DFT results

Task: estimate the DFT-HSE06 result for the (001) surface of Lu2ZrO5 in Cmcm (5.4 Å film).
Answer: EA 1.3 eV

Task: estimate the MS-B86bl result for C$_\text{i}$ (q = 0) in intermetallic VCr$_{3}$ in No. 63 (32-site supercell, μ_V at the V-rich limit) (remark: doubtful: it includes the strain energy of another functional's geometry).
Answer: energy of formation 1.0 eV

Task: estimate the PBEsol+SOC result for the (10-10) surface of Po in R-3m (12.4 Å film).
Answer: density of states N(E) averaged over approximately E$_{F}$ ± 0.2 eV 0.495 states/eV per atom

Task: estimate the DFT-r2SCAN result for Ba$_\text{Rb}$ (next to 4 Au and 2 Br) in rubidium gold bromide (Rb$_{3}$AuBr$_{2}$) in No. 139 (substituted fraction x = 1/15) (remark: doubtful).
Answer: substitutional energy -0.5 eV

Task: estimate the optB88-vdW result for intermetallic SrCu(11$\bar{2}$0) surface in No. 166 (4.3 Å thin film).
Answer: workfunction 2.9 eV

Q: What does DFT-HSE06 give for N$_\text{i}$ (q = 0) in zirconium titanium nitride (Zr$_{5}$TiN$_{6}$) in No. 164 (36-atom host supercell, chemical potentials taken from the elemental phases) (remark: doubtful: it includes the strain energy of another functional's geometry)?
A: The energy of formation is 2.8 eV.

Task: estimate the DFT-r2SCAN result for the (100) surface of cesium copper fluoride (CsCuF$_{3}$) in No. 127 (6.4 Å thin film).
Answer: ionization energy 6.3 eV

In the lab, La2O3 (P-3m1) shows an electron affinity of 1.9 eV.
Task: estimate the DFT (LDA) result for hexagonal lanthanum oxide(10$\bar{1}$1) surface in No. 164 (8.9 Å thin film).
Answer: EA 1.3 eV

In the lab, bulk UO3 (phase not stated) shows a band gap of 2.3 eV.
Task: estimate the HLE16 result for the (100) surface of UO3 in P212121 (7.8 Å film).
Answer: computed VBM–CBM gap 1.4 eV

Task: estimate the HISS result for a neutral Sr-on-La antisite in SrLa2RuO6 in R-3 (30-atom cell).
Answer: computed largest energy gap near the Fermi level 2.381 eV, computed E$_{gap}$ (HOMO-LUMO) 2.381 eV, cell spin magnetic moment 7 μ_B and maximum site-projected spin moment 1.954 μ_B

Task: estimate the DFT-HSE06 result for LuH$_{2}$O$_{2}$Cl(010) surface in No. 11 (5.2 Å thin film).
Answer: computed VBM–CBM gap 5.8 eV

Task: estimate the LAK result for rubidium titanium antimonide (Rb$_{2}$TiSb$_{2}$) in No. 72.
Answer: computed VBM–CBM gap 0.3 eV